Computed values

[HSE] MgIn2ZrN4 (space group Pmm2, No. 25): calculated band-gap energy = 1.25 eV
[GW (G0W0@r2SCAN)] K4CdCl6 (space group R-3c), +3% biaxial strain in the (0001) plane: calculated band-gap energy = 6.82 eV